Task: estimate the r2SCAN result for an O atom (bonded to 1 In, 1 Ga and 2 Zn; 3.44 Å from the defect) at an O vacancy holding one H (charge +1; as H on metal; the missing O was bonded to 2 In and 1 Ga; nearest metals Ga at 1.9 Å, In at 2.4 Å, In at 2.9 Å, Zn at 3.3 Å and Zn at 4.0 Å) in low-density amorphous InGaZnO₄ (4.75 g/cm³) (remark: such values missed their lab check; a learned potential made the glass).
Answer: ¹⁷O quadrupole coupling constant (C_Q) -1.68 MHz and asymmetry ηQ of the quadrupole coupling tensor 0.47